DFT results

| Formula | Case | Method | Remark | Coverage-induced change in adsorption energy from the clean surface (positive if weaker) [eV] |
|---|---|---|---|---|
| MoOBr2 adsorbed on Mo(110) precovered with 8.0 O per nm² | 1.12 nm² cell | rev-vdW-DF2 | this method missed its lab check on clean surfaces; an adsorbed state may be short-lived | 1.29 |
| Ru(C2H5)Cp(CO)2 adsorbed on Ru(0001) precovered with 5.0 C2H5 per nm² | 1.59 nm² cell | RPBE//rev-vdW-DF2 | the same calculation in rev-vdW-DF2 missed its lab check on clean surfaces; the layer rearranges into a higher form than its reference, and a lower one may exist; the search may have missed a lower arrangement of the layer; it binds differently on the clean surface | 3.04 |
| H2 adsorbed on Rh(111) precovered with 7.0 Cl per nm² | 1.01 nm² cell | rev-vdW-DF2 | this method missed its lab check on clean surfaces; it may split as it lands; it binds differently on the clean surface | 0.45 |